Simulation summary

At the r²SCAN on HSE06 geometries level, a complex of hydrogen at an interstitial site and boron substituting for silicon (Hᵢ–B_Si) in quartz (SiO₂) (P3₂21, no. 154) (charge -1, spin 1/2, about C1 symmetry, nucleus: Si with 4 O at 1.58 to 1.63 Å, 2.37 Å from the atom with the most spin) (remark: this charge is never the stable one) shows a site spin magnetisation (Voronoi-cell integration) of -0.001 electrons.
At the r²SCAN-D4//ωB97X-D3(BJ) level, gaseous SiMe2F2 (name: difluorodimethylsilane) (remark: not checked against measurements) shows a vertical IP of 10.92 eV and an IE_ad of 10.27 eV.
At the transition-state theory on rev-vdW-DF2//r²SCAN+rVV10 level, the reaction O-H* + Mo(cht)(CO)3 → O-Mo(CO)3(cht·H)* (Mo(cht)(CO)3 = tricarbonyl(cycloheptatriene)molybdenum) on TiN(111) with a full monolayer of O at the next-layer N lattice sites and 1/3 ML H bonded to O (A = 0.93 nm², P = 10 Pa) (remark: this method missed its lab check on sticking probabilities; a higher saddle may lie on the way; a lower path may exist; crowded by its periodic images; with estimated vibrations) shows an Arrhenius activation energy at 250 °C, relative to the adsorbed state of 1.28 eV, a log k (base 10, k in s⁻¹) for the surface reaction from the adsorbed state at 250 °C of 1.0 and a log₁₀ of the forward reaction rate per surface site (s⁻¹) at 250 °C, back reaction ignored of -6.2.
At the r²SCAN level, a near-interfacial V_O center in the Al₂O₃ (amorphous)/β-Ga₂O₃(2̄01) stack (1.0 Å into the amorphous Al2O3 from interface 2, at a site bonded to 3 Al, Fermi level at the VBM of β-Ga2O3, against O2 molecules) (remark: one site in one model; a lower structure may be missing; not checked against measurements) shows a ΔHf (q = +2) of -0.50 eV.
According to r²SCAN with a full core hole, an O atom (neighbours Ga at 1.85 Å (which has 4 O), Ga at 1.88 Å (4 O), Ga at 1.93 Å (4 O)) in reduced-density amorphous InGaZnO₄ (ρ = 5.53 g cm⁻³) (pristine structure from quench run 3, 1 eV line broadening, absolute energy scale set by the measured peak of ZnO) (remark: such values missed their lab check; a learned potential made the glass) has a X-ray absorption onset E_onset at the O K edge (0.25 Mb criterion) of 532.60 eV, a centre of gravity of the oxygen K-edge X-ray absorption spectrum over 528–548 eV of 538.91 eV, a 1st peak energy in O K-XANES (of 2 peaks) of 534.0 eV and an O K-edge XAS peak position (peak 2 of 2) of 539.2 eV.
According to r²SCAN, the Mo-B pair (Mo on Cu's site and interstitial B) in Cu (Fm-3m) (108-site supercell, 4.11 Å apart, sharing 1 host neighbour, B beside 6 Cu) has a change in relaxation volume upon pair formation of 0.1 Å^3, a greatest distance moved by a host atom of 0.22 angstrom, a Bader charge on Mo of 0.54 e, a closest Mo-Cu contact of 2.54 angstrom, a displacement of Mo from the ideal lattice site of 0.03 angstrom and a Bader charge on B of -0.25 e.
According to rev-vdW-DF2, formation of cyclo[CCCHCHCHCH]* and H* from cyclo[CCHCHCHCHCH]* on the Ir(211) facet (remark: not checked against measurements) has a reaction energy relative to isolated adsorbed species, without coadsorbate interactions of 0.04 eV.
At the LC-ωPBE-D3(BJ)/SMD//B3LYP-D4 level, Y silicate Y-O bond cleavage by H₃PO₄ (Y(OH)₂(H₂O)-OSi(OH)₃ cluster, water as solvent) (1 M etchant, 3 more waters treated explicitly, bond from the metal to the incoming group forms first) (remark: this method missed its lab check; rough, as its top isn't a saddle; the metal has fewer neighbors than in many solids, so may react far more easily than its film; the metal may hold too few waters; ωB97M-V's barriers on metals are below measured ones; forms with a further bridge, which can be much lower, were left out) shows a ΔG‡ at 25 °C (maximum rise in G from the reactants or any prior on- or off-path minimum) of 44.6 kJ mol⁻¹ and a log10(k_Eyring/s⁻¹) per bond at 25 °C with 1 mol/L etchant of 5.0.